First-principles data

When trigonal BaInSnH (space group P3m1) is calculated with r²SCAN, the formation energy is -0.59 eV/atom.
We ran HISS on orthorhombic ordered Ta₀.₅Nb₀.₅N (space group Pmma) (superlattice period 3 + 3) and found that its density of states within about 0.4 eV of the Fermi level is 0.117 states/eV per atom.
We ran rSCAN on orthorhombic LiAuSe (space group Cmcm) and found that its mean electron effective mass is 0.39 m_e.
When tetragonal CsAgCdSe₂ (space group I4̄m2) is calculated with GGA-PBEsol, the volume is 27.8 Å³/atom.
When rhombohedral Hg₄SrBiAs (space group R3̄m) (superlattice period 2 + 2) is calculated with GGA-PBEsol, the density of states within about 0.4 eV of the Fermi level is 0.335 states/eV per atom.
When orthorhombic SnPbO₂ (space group Pbcm) (superlattice period 2 + 2) is calculated with DD-RSH-CAM, the calculated band gap is 2.28 eV.
When monoclinic CrTi₂HfC₄ (space group Cm) is calculated with MACE-MPA-0 (machine-learned potential), the bulk modulus is 254 GPa.
When rhombohedral TiVN₂ (space group R3̄m) (superlattice period 4 + 4) is calculated with GGA-PBEsol, the calculated band gap is 0.00 eV.
When La2Au8InAg (space group P-4m2) (2 + 2 superlattice) is calculated with WC, the density of states within about 0.4 eV of the Fermi level is 0.426 states/eV per atom.
We ran PET-OMat-S (machine-learned potential) on ScCu2 (space group Imma) and found that its formation energy is -0.23 eV/atom.
We ran GGA-PBEsol on tetragonal Zn₃Co (space group I4/mmm) and found that its formation energy is -0.05 eV/atom.
We ran PET-OMat-S (machine-learned potential) on orthorhombic ordered Hf₀.₅Ti₀.₅In₀.₅Al₀.₂₅Ga₀.₂₅ (space group Pmm2) (superlattice period 2 + 2) and found that its formation energy is -0.28 eV/atom.
We ran PBEsol+DMFT on tetragonal CoIrAl₂ (space group P4/mmm) (superlattice period 1 + 1) and found that its largest lasting moment of a d shell in the paramagnet is 0.217 μB, its largest instantaneous moment of a d shell is 1.335 μB and its mass enhancement of the quasiparticles is 1.443.
We ran r²SCAN on orthorhombic NbRuCoPt (space group Pmmm) and found that its formation energy is -0.35 eV/atom.
When orthorhombic Ta₃Al (space group Cmcm) is calculated with SCAN+rVV10, the reflectance at 589 nm is 56.78 %, the refractive index at 589 nm is 3.656, the extinction coefficient at 589 nm is 3.487, the refractive index at 193 nm is 1.645 and the extinction coefficient at 193 nm is 2.280.
When Ti2TaNbBi2 (space group P21/m) (2 + 2 superlattice) is calculated with GGA-PBEsol, the formation energy is -0.01 eV/atom.